- MgTiAuAg [F-43m], Ni substituting for Ag, 1 in 8: r2SCAN substitution energy -0.24 eV
- cubic spinel CuRh<sub>2</sub>O<sub>4</sub>, substitutional S impurity at the O site, 1 out of 16: PBEsol (remark: doubtful: the cells may be in different spin or electronic states, so their differences needn't come from the stated change) substitution energy 0.89 eV
- Cs<sub>2</sub>TaSBr<sub>5</sub> [I4mm], substitutional Cl impurity at the Br site (site 2 of 2), 1 out of 20: r2SCAN substitution energy -0.40 eV
- BaCaGe [Pnma], Mg substituting for Ca, 1 in 8: MACE-MPA-0 (machine-learned potential) substitution energy 0.37 eV
- ZnInGeN<sub>3</sub> [P2<sub>1</sub>], substitutional Ga impurity at the Ge site, 1 out of 6: r2SCAN substitution energy 1.20 eV
- In<sub>4</sub>AlP<sub>4</sub>Sb [I-4m2], substitutional As impurity at the P site (next to 4 In), 1 out of 12: HSE06 (remark: doubtful: it includes the strain energy of another functional's geometry) substitution energy -0.05 eV
- SrIr2Zn [R-3m], Pt substituting for Ir, 1 in 16: PET-OMat-S (machine-learned potential) substitution energy -0.58 eV
- In<sub>2</sub>BAs<sub>3</sub> [P3m1], substitutional Cd impurity at the In site (site 4 of 4), 1 out of 16: r2SCAN (remark: doubtful) substitution energy 0.60 eV
- chalcopyrite copper gallium telluride, substitutional Ge impurity at the Ga site, 1 out of 8: PBEsol substitution energy 1.17 eV
- In<sub>3</sub>SeF<sub>7</sub>, substitutional O impurity at the F site (site 1 of 3) in a sheet, 1 out of 21: HSE06 substitution energy 3.63 eV
- Rh<sub>5</sub>PtAl<sub>6</sub> [C2/m], substitutional Cd impurity at the Al site (next to 6 Al, 2 Pt and 6 Rh), 1 out of 18: HSE06 substitution energy 2.07 eV
- Y<sub>5</sub>Ge<sub>3</sub> [P6<sub>3</sub>/mcm], substitutional Pt impurity at the Ge site, 1 out of 12: PBEsol substitution energy 0.29 eV
- La<sub>6</sub>RhSb<sub>2</sub> [P31m], substitutional Pb impurity at the Sb site, 1 out of 6: HSE06 (remark: doubtful: it includes the strain energy of another functional's geometry) substitution energy 1.33 eV
- CaIrAl4Si2 [P4/mmm], Mg substituting for Ca, 1 in 4: PET-MAD-S 1.6 (machine-learned potential) substitution energy 2.24 eV
- HfRhCuAl [F-43m], substitutional Sc impurity at the Hf site, 1 out of 8: MACE-MPA-0 (machine-learned potential) substitution energy -0.15 eV
- SrLa<sub>2</sub>HfO<sub>6</sub> [R3], substitutional N impurity at the O site (next to 1 Hf, 2 La and 1 Sr), 1 out of 18: r2SCAN substitution energy 5.53 eV